Computed values

Crystal  Case  Theory  Remark  Result
an extra Na atom in amorphous MgSiO3  charge +1, Fermi level at mid-gap, mean over cells' lowest sites  r2SCAN+rVV10 on r2SCAN geometries  not checked against measurements; a learned potential made the glass; the glass settled further in some cells  E_sol (ref. bulk Na) -2.46 eV; solution energy relative to a free sodium atom -3.59 eV
InGaZnO₄ in the amorphous phase  O atom (bonded to 1 Ga and 2 Zn; 2.90 Å from the defect) at an O vacancy holding one H (charge -1; as H on metal; the missing O was bonded to 2 Ga and 1 Zn; nearest metals Zn at 1.6 Å, Ga at 1.8 Å, Ga at 1.9 Å, Zn at 3.2 Å and In at 3.3 Å)  r2SCAN  not checked against measurements; a learned potential made the glass; it may ionize in a larger cell; metals trap two of the electrons, and in HSE06 such forms are almost never as stable as charge +1; without the cell's charged background, about 0.2 eV higher per unit of positive charge; with the core hole its sign may differ  ΔE_B(O 1s, initial state) with respect to the pristine-film O average -0.46 eV; defect-induced initial-state shift in the O 1s binding energy of the same atom 0.03 eV
amorphous HfO₂ with 6.7 OH/nm²  reaction C3H9OSi* + H2O → C3H10OSi + OH* at a full inhibitor layer of methoxytrimethylsilane (bound by SiMe3(OMe) + H* → SiC3H9* + CH4O; 2.5 per nm²), slab cell with a surface area of 1.19 nm²  rev-vdW-DF2//r2SCAN+rVV10  r2SCAN+rVV10 missed its lab check on layers' densities and losses; one patch of a glass that a learned potential made  activation barrier from the adsorbed state 0.99 eV; energy of the transition state with respect to the separated reactants 0.14 eV; ΔE, separated reactants → adsorbed products -0.17 eV; overall reaction energy, separated reactants to separated products 0.45 eV; by-product desorption energy 0.61 eV
pristine RuAl(110)  surface Al atom (bonded to 6 Ru and 3 Al, and to Sn of the adsorbate; 0.1 Å below the adsorbate-free surface's top heavy atom; one of 2 alike) beside intact adsorbed Sn(NMe2)4, surface coverage 1.00 nm⁻²  r2SCAN on r2SCAN+rVV10 geometries  partly dissociated, with a bond stretched by over 18%; at best metastable, as a reacted form is lower  Bader effective charge of aluminum in the ground state 1.78 e; net Bader charge of the core-ionized aluminum atom, core-hole charge included 0.29 e